Simulation summary

formula	space group	theory	remark	bulk/shear modulus ratio	speed of sound (longitudinal) [km/s]	vt [km/s]	mean acoustic wave velocity [km/s]	characteristic Debye temperature Θ [K]	amorphous limit of the lattice thermal conductivity [W m-1 K-1]	experimental value
half-Heusler YPdSb	F-43m	DFT-r2SCAN	-	2.01	4.63	2.53	2.83	293	0.65	-
BaMg2(AsO4)2	R-3	DFT-r2SCAN	-	1.38	5.31	3.22	3.56	451	1.2	-
C2H5ClN6PbS	P21/c	r²SCAN+rVV10	-	2.82	3.36	1.65	1.85	241	0.71	-
CdZn2S3 (cadmium zinc sulfide)	Cc	DFT-r2SCAN	-	2.57	4.97	2.51	2.82	303	0.72	-
Ba(OH)I	Pnma	r²SCAN+rVV10	-	2.09	2.94	1.59	1.77	182	0.40	-
ZrNb	Pmmn	DFT-r2SCAN	metallic, and in good metals electrons carry most of the heat	3.70	4.64	2.07	2.33	253	0.65	Nb0.5Zr0.5 (alloy, bcc, Im-3m): Debye temperature 238 K (calorimetric)
CaZnGe2N4	I-4	DFT-r2SCAN	-	2.40	6.59	3.41	3.82	491	1.4	-
Ta3SnB2 (tantalum tin boride)	P63/mmc	DFT-r2SCAN	metallic, and in good metals electrons carry most of the heat	1.73	5.20	2.97	3.30	400	1.0	-
Sc-Rh-Pd-Cu compound Sc4RhPdCu2	R-3m	DFT-r2SCAN	metallic, and in good metals electrons carry most of the heat	2.59	5.24	2.65	2.97	343	0.88	-
norsethite BaMg(CO3)2	R-3c	DFT-r2SCAN	-	2.68	5.52	2.76	3.09	400	1.2	-
Ta5Sn2Si (tantalum tin silicide)	I4/mcm	DFT-r2SCAN	metallic, and in good metals electrons carry most of the heat	1.98	4.86	2.67	2.97	339	0.83	-
Sc-Ag-Au compound Sc3Ag2Au	P4/mmm	DFT-r2SCAN	metallic, and in good metals electrons carry most of the heat	2.60	4.38	2.21	2.48	273	0.67	-
SrPdPt2O6 (strontium palladium platinum oxide)	Cmmm	DFT-r2SCAN	-	3.10	5.51	2.61	2.94	379	1.1	-
Sc2Co4GaGe3 (scandium cobalt gallium germanide)	P-4m2	DFT-r2SCAN	metallic, and in good metals electrons carry most of the heat	3.84	5.16	2.27	2.56	312	0.90	-
huntite-type YCr3(BO3)4	-	r²SCAN+U	-	2.57	8.45	4.28	4.80	670	2.1	-
Sr-Ca-Zn compound SrCa2Zn	P4mm	DFT-r2SCAN	metallic, and in good metals electrons carry most of the heat	1.53	3.84	2.27	2.51	226	0.43	-
Au2HfTe3 (gold hafnium telluride)	C2/m	r²SCAN+rVV10	-	2.34	2.81	1.47	1.64	163	0.36	-
ScHf3Zr3N8 (scandium hafnium zirconium nitride)	R-3m	DFT-r2SCAN	metallic, and in good metals electrons carry most of the heat	1.39	7.43	4.51	4.98	643	1.7	-
NiV2O4(SeO3)2	P-1	r²SCAN+U	-	1.38	5.56	3.38	3.73	486	1.3	-
Ta2TeSe8	I422	r²SCAN+rVV10	metallic, and in good metals electrons carry most of the heat	3.00	2.57	1.23	1.39	139	0.32	-
TaNbAuC (tantalum niobium gold carbide)	R3m	DFT-r2SCAN	metallic, and in good metals electrons carry most of the heat	2.85	4.83	2.36	2.65	321	0.88	-
V5Se8	C2/m	DFT-r2SCAN	-	1.48	4.65	2.78	3.07	336	0.76	-
La2CoRh4P3 (lanthanum cobalt rhodium phosphide)	P-4m2	DFT-r2SCAN	metallic, and in good metals electrons carry most of the heat	2.47	5.47	2.81	3.14	364	0.94	-
CoRuP (cobalt ruthenium phosphide)	Pnma	DFT-r2SCAN	metallic, and in good metals electrons carry most of the heat	2.25	6.67	3.52	3.94	518	1.5	-
Ti-Pd-Zn compound TiPdZn	P63/mmc	DFT-r2SCAN	metallic, and in good metals electrons carry most of the heat	2.64	5.21	2.62	2.93	356	0.97	-
La-Mg-Zn compound La2Mg16Zn	R3m	DFT-r2SCAN	metallic, and in good metals electrons carry most of the heat	1.29	5.59	3.45	3.81	392	0.83	-
MgFeF6 (magnesium iron fluoride)	P-1	r²SCAN+U	-	0.96	4.52	2.99	3.27	425	1.1	-
BiFeSc2O6 (bismuth iron scandium oxide)	R3	r²SCAN+U	-	2.48	6.51	3.33	3.74	482	1.4	-
Zn2ZrF8 (zinc zirconium fluoride)	C2/m	DFT-r2SCAN	-	2.82	4.89	2.40	2.69	344	0.99	-
Ca-Ni-Cu compound Ca3Ni3Cu	Cmcm	DFT-r2SCAN	metallic, and in good metals electrons carry most of the heat	2.17	4.79	2.56	2.86	318	0.77	-
L21 Ni2TaGa	-	DFT-r2SCAN	metallic, and in good metals electrons carry most of the heat	4.19	4.90	2.09	2.36	299	0.91	-
Ru-V-In compound Ru2VIn	P4/mmm	DFT-r2SCAN	metallic, and in good metals electrons carry most of the heat	2.37	5.75	2.99	3.34	404	1.1	-